Calculated properties

We ran GGA-PBEsol on TiSiO4 (space group Pmmm, no. 47) (-3% biaxial strain in the (001) plane, other dimensions held) and found that its mean nearest-neighbour (NN) spacing is 1.796 Å, its minimum first-shell distance around Ti is 1.851 Å and its d_max from Ti to its first coordination shell is 1.926 Å.
We ran r²SCAN on Mo2W3Ta3 (space group Immm, no. 71) (+2.4% uniaxial strain along [001], other dimensions held) and found that its mean nearest-neighbour (NN) spacing is 2.756 Å, its minimum first-shell distance around Ta is 2.784 Å and its d_max from Ta to its first coordination shell is 2.872 Å.
We ran GGA-PBEsol on Y2O2Te (space group I4/mmm, no. 139) (on the lattice of U2O2Te) and found that its mean nearest-neighbour (NN) spacing is 2.448 Å and its average Y-site bond length (4 nearest neighbors) is 2.217 Å.
When InN (+3% shear strain between [11-20] and [1-100]) is calculated with r²SCAN, the mean nearest-neighbour (NN) spacing is 2.159 Å, the minimum first-shell distance around N is 2.159 Å and the d_max from N to its first coordination shell is 2.171 Å.
We ran r²SCAN on TiHfYKO6 (space group F-43m, no. 216) (on the lattice of KLaHfTiO6) and found that its mean nearest-neighbour (NN) spacing is 2.136 Å and its average Y-site bond length (12 nearest neighbors) is 2.831 Å.
We ran r²SCAN on GaAl3Ag4Te8 (space group Cm, no. 8) (-4.5% uniaxial strain along [001], other dimensions held) and found that its mean nearest-neighbour (NN) spacing is 2.584 Å, its minimum first-shell distance around Ag is 2.696 Å and its d_max from Ag to its first coordination shell is 2.775 Å.
When WZnCd2O6 (space group P21/c, no. 14) (+1.5% shear strain between [001] and [010]) is calculated with HSE06, the mean nearest-neighbour (NN) spacing is 2.003 Å, the minimum first-shell distance around Cd is 2.242 Å and the d_max from Cd to its first coordination shell is 2.804 Å.
When Ag2TlRbTe2 (space group P-3m1, no. 164) (on the lattice of RbKAg2Te2) is calculated with HSE06, the mean nearest-neighbour (NN) spacing is 3.093 Å and the average Tl-site bond length (12 nearest neighbors) is 3.627 Å.
When Ni2Pd2Co4Fe11Mn (space group I4mm, no. 107) (on the lattice of MnFe11Pt4Pd2Ni2) is calculated with GGA-PBEsol, the mean nearest-neighbour (NN) spacing is 2.522 Å and the average Co-site bond length (12 nearest neighbors) is 2.551 Å.
When Pb2PdLa (space group Cmcm, no. 63) (on the lattice of LaPdSn2) is calculated with r²SCAN, the mean nearest-neighbour (NN) spacing is 2.829 Å and the average first-shell bond length around the Pb site is 2.722 Å.
When Cd5Hg3S7Se (space group P3m1, no. 156) (on the lattice of Hg3Zn5S7Se) is calculated with r²SCAN, the mean nearest-neighbour (NN) spacing is 2.425 Å and the average Cd-site bond length (4 nearest neighbors) is 2.432 Å.
We ran r²SCAN on Pd3Pt2Fe3 (space group P-4m2, no. 115) (on the lattice of Fe3Pt2Ni3) and found that its mean nearest-neighbour (NN) spacing is 2.586 Å and its average Pd-site bond length (12 nearest neighbors) is 2.608 Å.